DFT results

crystal; space group; theory; computed Eg^dir [eV]
NaK2Sb; F-43m, No. 216; HSE; 1.339
Sr2InO3Cl; P4/nmm; LC-ωPBE; 10.00